DFT results

Compound; Space group; System; Theory; Remark; Result
Li2FeCoO4; R-3m; Cd substituting for Li, 1 in 8; PBEsol0; -; "calculated widest gap near the Fermi level 1.449 eV; calculated gap between filled and empty levels 0.999 eV; net spin moment of the cell 3 μB; largest spin moment on one atom 0.847 μB"
ScInAl2O6; Cm; -; PBE; doubtful; hole mass (harmonic mean over directions) 3.532 m_e
CaBe2Ge2(100) surface; #129; 10.1 Å film; PBE; -; "mean distance to the nearest neighbour 2.476 Å; distance between the film's outermost nuclei 8.398 Å; shortest distance between two atoms 2.280 Å"
NiAgIn3; #156; -; MACE-MPA-0 (machine-learned potential); -; "shear modulus (Hill average) 24.00 GPa; Young's modulus (Hill average) 64.76 GPa; elastic constant C11 100.4 GPa; elastic constant C12 61.12 GPa; elastic constant C13 50.92 GPa; elastic constant C33 116.9 GPa"
RuCoSi2; -; (001)-oriented slab, about 9 Å thick, with Ni for the outermost Ru; PBEsol; -; density of states within about 0.2 eV of the Fermi level 0.689 states/eV per atom
TaSnS4; #10; two-dimensional structure, 1 layer; r2SCAN+D3(BJ); -; cleavage energy 0.3 J/m2
Hf3ZrNb4N8; #187; neutral antisite Hf on the Nb sublattice (site 2 of 2), 32-atom cell, from the pure elements; r2SCAN; -; defect formation energy -1.2 eV
Cs2GeCl6 (caesium hexachlorogermanate); #225; neutral Ge vacancy, 36-atom cell, from the pure elements; SevenNet-l3i5 (machine-learned potential); -; defect formation energy 6.6 eV
MnFeIn4O8; #216; -; SevenNet-0 (machine-learned potential); not the ground state; "transverse speed of sound in a polycrystal 2.579 km/s; elastic Debye temperature 362.1 K"
breithauptite (NiSb); P63/mmc; (10-10) surface, 3.4 Å film; PBE; -; work function 4.9 eV
MgAlB4(100) surface; #71; 4.6 Å film; PBEsol; -; work function 4.7 eV
PtCuAl3; #156; neutral Al vacancy (next to 6 Al, 3 Cu and 2 Pt), under +2% of biaxial strain in the (0001) plane, 45-atom cell, from the pure elements; LDA; doubtful: it includes the strain energy of another functional's geometry; defect formation energy 1.5 eV
Ru (ruthenium metal); -; (0001)-oriented slab, about 11 Å thick; PBE; -; density of states within about 0.2 eV of the Fermi level 1.194 states/eV per atom
Hf2ZrTiTe8; #10; -; PBE; doubtful: it includes the strain energy of another functional's geometry; energy of mixing from Hf3TiTe8 and Zr3TiTe8 in the P2/m structure -0.390 meV/atom
Te (tellurium); #221; neutral O interstitial, 32-atom cell, from the pure elements; SevenNet-0 (machine-learned potential); -; defect formation energy -0.6 eV
TiZrCN; P4/mmm; (110) surface, 6.7 Å film; r2SCAN; -; calculated band gap 0.0 eV